Computed values

Formula  Symmetry  System  Theory  Remark  IP [eV]  experiment
beta-NaGaO2(100) surface  -  -  r2SCAN meta-GGA  -  5.1  -
K2TeS3(01-11) surface  P-3  -  r²SCAN+rVV10  -  4.8  -
Sr3AlHO4(101) surface  I4/mcm  -  r2SCAN meta-GGA  -  5.0  -
rutile GeO2  P42/mnm  (100) surface  r2SCAN meta-GGA  -  8.7  -
MgPt3O6(021) surface  Cmmm  -  r2SCAN meta-GGA  -  6.0  -
GaSbO4  Cmmm  (010) surface  r2SCAN meta-GGA  -  8.1  -
ZnAl2S4(100) surface  I-4  -  r²SCAN+rVV10  -  6.6  -
CdSe(10-10) surface  P63mc  -  r²SCAN+rVV10  -  4.7  CdSe (phase not stated): ionisation energy = 6.62 eV (photothreshold)
Zn2SiSe4(100) surface  I-4  -  r²SCAN+rVV10  -  5.6  -
anhydrite (CaSO4)  -  (100) face  r²SCAN+rVV10  -  7.8  -
Pr3Si2S8Cl(20-1) surface  C2/c  -  r2SCAN meta-GGA  4f levels left out  6.7  -
La2ZnO4  Cmce  (100) surface  r²SCAN+rVV10  -  4.8  -
Ba6SnNb4O18(0001) surface  R-3m  -  r2SCAN meta-GGA  -  5.1  -
NdCrO4(100) surface  I41/amd  -  r2SCAN meta-GGA  4f levels left out  5.0  -
rhodonite (CaMn4Si5O15)  -  (01-1) face  r²SCAN+U  -  5.8  -
Ag3SbS4(001) surface  I-42m  -  r2SCAN meta-GGA  -  5.6  -
CdAlAsSe(11-20) surface  R3m  -  r²SCAN+rVV10  -  5.8  -
K2Sn2O3  I213  (100) surface  r²SCAN+rVV10  -  1.6  -
Ga2GeS(110) surface  I-42d  -  r2SCAN meta-GGA  -  5.1  -
Gd2HgS4(110) surface  I-42d  -  r2SCAN meta-GGA  -  6.4  -
TbCuW2O8(100) surface  P-1  -  r2SCAN meta-GGA  4f levels left out  5.3  -
PdSe  P42/m  (121) surface  r2SCAN meta-GGA  -  5.6  -
high-temperature GeS2(001) surface  -  -  r²SCAN+rVV10  -  6.7  -
Sr2WO5  Pnma  (101) surface  r2SCAN meta-GGA  -  5.2  -
TlV3O8  P21/m  (001) surface  r2SCAN meta-GGA  -  6.8  -
Sn3(P2O7)2(11-1) surface  P21/c  -  r2SCAN meta-GGA  -  7.0  -
CuV2O6(101) surface  P-1  -  r2SCAN meta-GGA  -  7.4  -
CaMo5O8(011) surface  P21/c  -  r2SCAN meta-GGA  -  3.8  -
ZnBeSe2(102) surface  I-42d  -  r2SCAN meta-GGA  -  6.1  -
Ag2CdSiTe4(001) surface  I-42m  -  r2SCAN meta-GGA  -  5.1  -
MgMn5O8(001) surface  I-4m2  -  r2SCAN meta-GGA  -  4.4  -
Mg3MoN4(010) surface  Pmn21  -  r²SCAN+rVV10  -  4.8  -